We ran HSE on LiMoO2 (P-1) and found that its calculated least direct gap is 1.95 eV. We ran HSE on Cs2PbSi (Ibca) and found that its calculated least direct gap is 1.17 eV, its calculated band gap with spin-orbit coupling is 1.07 eV, its density is 4.73 g/cm³ and its energy above competing phases is 77 meV/atom.